DFT results

## δ-NbN(100)/Zn$_2$SnO$_4$(001) [spinel (100)] interface
r2SCAN+rVV10 results
remark: this method failed a lab check: work of separation
work of interfacial separation: 2.53 J/m^2